When aqueous [Au(C3H4N2)2]⁺ (linear, singlet, ligand bound by 2 ring N, protonated at ring N ×2; ligand, in any protonation state: pyrazole) is calculated with ωB97M-V/SMD//B3LYP-D4 with no outer waters, the Au–N(ring) Wiberg bond index is 0.40.